DFT results

At the WC level, Cu3AuIn8 [Pm-3m, no. 221] (remark: doubtful: it includes the strain energy of another functional's geometry) shows a ΔE_mix vs. Fm-3m AuIn2 and Fm-3m CuIn2 of 0.192 meV per atom.